Calculated properties

At the r2SCAN level, Ag1 Cu1 Pd2 Sn8 (I4/mmm) shows a ρ of 7.948 g/cm³, a mean nearest-neighbour distance of 2.799 angstrom, a unit-cell parameter a of 6.542 angstrom, a unit-cell parameter c of 13.02 angstrom, a mean Ag–neighbor distance (8 nearest neighbors) of 2.894 angstrom and a mean Cu–neighbor distance (8 nearest neighbors) of 2.784 angstrom. According to r2SCAN+SOC, Cu2 Ga3 Sc1 (P6/mmm) has a formation enthalpy of -0.3 eV atom⁻¹. According to PBEsol, C2 Hf4 In1 Zn1 (P-6m2) has a stiffness matrix element C33 of 236.1 GPa, a stiffness matrix element C44 of 53.11 GPa, a ν_H of 0.263, a speed of sound (longitudinal, polycrystalline) of 4.552 km s⁻¹, a transverse sound velocity v_t of the polycrystalline aggregate of 2.583 km s⁻¹ and a Θ_D (elastic) of 335.2 K. At the PBEsol level, Y1 Zn2 Zr1 (Amm2) shows a density of electronic states g(E) within roughly 0.2 eV on either side of the Fermi level of 1.198 states/eV per atom, an average Fermi velocity of 2.232 10⁵ m/s, an isotropically averaged Drude plasma energy of 3.347 eV and a directionally averaged resistivity–mean free path product of 12.33 10⁻¹⁶ Ω m². According to PBEsol, C1 O5 Zr6 (P4/mmm) (remark: without LO-TO splitting) has an ω_max(Γ) of 678 cm-1. According to LDA, As1 Rb1 Te2 (R3m) has a formation enthalpy of -0.4 eV atom⁻¹. According to WC, Al4 Ni2 Sc1 Y1 (Amm2) (remark: doubtful: it includes the strain energy of another functional's geometry) has a formation enthalpy of -0.7 eV atom⁻¹. At the r2SCAN level, Mo1 Si1 W2 (P42/mmc) shows a density of electronic states g(E) within roughly 0.2 eV on either side of the Fermi level of 0.430 states/eV per atom. According to rVV10, Ga7AlTe8 (P3m1) has a formation enthalpy of -0.3 eV atom⁻¹. At the rVV10 level, Ga6 S1 Se5 (P3m1) (uniaxial strain ε = +2.4% along [1-100]) shows an E(ε) − E(0) of 3.408 meV atom⁻¹ and an applied uniaxial stress (σ > 0 for tension) of 1.804 GPa. At the r2SCAN level, Br1 Cl1 Fr1 I1 (R3m) shows a calculated band gap of 2.3 eV. At the AM05 level, Ti5Cu (Cmmm) (remark: doubtful: it includes the strain energy of another functional's geometry) shows a formation enthalpy of 0.0 eV atom⁻¹. According to HSE06, Au1 Ba2 Cu1 (Fm-3m) (remark: without LO-TO splitting) has an ω_max(Γ) of 84 cm-1. At the PBEsol level, Li5InO4 (P2/m) shows an electron band mass of 0.50 m₀. At the r2SCAN+D3(BJ) level, S5 Te3 V4 (P3m1) shows a volume per atom of 21 Å^3/atom. At the r2SCANh level, Al4 As2 P1 Sb1 (I-4) (lattice parameters set to Ga4PAs2Sb values) shows a calculated smallest valence-to-conduction band gap at the same k-point of 1.890 eV.